Computed values

At the phonons at Γ and the response to a field (r2SCAN+rVV10) level, In2 Mg3 Se6 (R-3m) (temperature: 900, bands: hse06, carriers: electrons, doping: 19) shows a static permittivity, as AMSET was given it of 12.8 and a polar phonon's effective energy of 28 meV.
According to phonons at Γ and the response to a field (r2SCAN+rVV10), Al2GeTe (I-42d) has a static permittivity, as AMSET was given it of 12.3 and a polar phonon's effective energy of 36 meV.
At the phonons at Γ and the response to a field (r2SCAN) level, CdZn4Te5 (I-4) (temperature: 600, bands: hse06, carriers: electrons, doping: 19) shows a static permittivity, as AMSET was given it of 10.6 and a polar phonon's effective energy of 24 meV.
According to phonons at Γ and the response to a field (r2SCAN), Bi2 Mg4 O9 (P-3c1) has a static permittivity, as AMSET was given it of 11.1 and a polar phonon's effective energy of 69 meV.
According to phonons at Γ and the response to a field (r2SCAN+rVV10), Mg1 O4 Zn3 (Cm) has a static permittivity, as AMSET was given it of 7.9 and a polar phonon's effective energy of 73 meV.
At the phonons at Γ and the response to a field (r2SCAN+rVV10) level, Cs1 La1 Te3 Zn1 (Cmcm) shows a static permittivity, as AMSET was given it of 11.1 and a polar phonon's effective energy of 16 meV.
At the phonons at Γ and the response to a field (r2SCAN) level, Rb4CdCl6 (R-3c) shows a static permittivity, as AMSET was given it of 5.9 and a polar phonon's effective energy of 21 meV.
According to phonons at Γ and the response to a field (r2SCAN), Cu2HgSiS4 (Pmn21) has a static permittivity, as AMSET was given it of 12.5 and a polar phonon's effective energy of 20 meV.
According to phonons at Γ and the response to a field (r2SCAN+rVV10), Bi2 Pb2 Se1 Te4 (P-3m1) has a static permittivity, as AMSET was given it of 101.4 and a polar phonon's effective energy of 16 meV.
At the phonons at Γ and the response to a field (r2SCAN) level, hexagonal gallium(III) nitride shows a static permittivity, as AMSET was given it of 9.9 and a polar phonon's effective energy of 91 meV.
At the phonons at Γ and the response to a field (r2SCAN) level, Ca3 Sn1 Te4 (R-3m) (temperature: 600, bands: hse06, carriers: holes, doping: 19) shows a static permittivity, as AMSET was given it of 25.4 and a polar phonon's effective energy of 19 meV.
At the phonons at Γ and the response to a field (r2SCAN) level, HgZn3S4 (Pmn21) shows a static permittivity, as AMSET was given it of 10.4 and a polar phonon's effective energy of 31 meV.
At the phonons at Γ and the response to a field (r2SCAN) level, BeZnSi2P4 (I-4) shows a static permittivity, as AMSET was given it of 10.6 and a polar phonon's effective energy of 58 meV.
According to phonons at Γ and the response to a field (r2SCAN+rVV10), As1 In1 Se1 (Pnma) has a static permittivity, as AMSET was given it of 12.6 and a polar phonon's effective energy of 22 meV.
According to phonons at Γ and the response to a field (r2SCAN), Ag2ZnSiO4 (Pc) has a static permittivity, as AMSET was given it of 9.5 and a polar phonon's effective energy of 43 meV.
According to phonons at Γ and the response to a field (r2SCAN+rVV10), monoclinic perovskite bismuth scandate has a static permittivity, as AMSET was given it of 39.6 and a polar phonon's effective energy of 48 meV.
According to phonons at Γ and the response to a field (r2SCAN+rVV10), Cd4GeSe6 (Cc) has a static permittivity, as AMSET was given it of 12.1 and a polar phonon's effective energy of 18 meV.
At the phonons at Γ and the response to a field (r2SCAN+rVV10) level, Hg1 Mg2 Se5 Zn2 (Cmc2_1) (temperature: 600, bands: hse06, carriers: holes, doping: 19) shows a static permittivity, as AMSET was given it of 9.6 and a polar phonon's effective energy of 23 meV.
At the phonons at Γ and the response to a field (r2SCAN) level, Br1 Cd2 Sb1 (I-42d) shows a static permittivity, as AMSET was given it of 13.0 and a polar phonon's effective energy of 13 meV.
According to phonons at Γ and the response to a field (r2SCAN+rVV10), Mg1 S1 Te1 Zn1 (R3m) has a static permittivity, as AMSET was given it of 8.3 and a polar phonon's effective energy of 38 meV.
According to phonons at Γ and the response to a field (r2SCAN), Cd2 Mg1 O3 (Cmc2_1) has a static permittivity, as AMSET was given it of 8.7 and a polar phonon's effective energy of 60 meV.
According to phonons at Γ and the response to a field (r2SCAN), Ge1 In2 N4 Zn1 (Pmn2_1) (temperature: 900, bands: hse06, carriers: electrons, doping: 19) has a static permittivity, as AMSET was given it of 11.9 and a polar phonon's effective energy of 73 meV.
At the phonons at Γ and the response to a field (r2SCAN+rVV10) level, Ag1 I4 K5 (I4/mmm) shows a static permittivity, as AMSET was given it of 5.3 and a polar phonon's effective energy of 16 meV.
According to phonons at Γ and the response to a field (r2SCAN+rVV10), CsLaTe2 (R-3m) has a static permittivity, as AMSET was given it of 11.4 and a polar phonon's effective energy of 18 meV.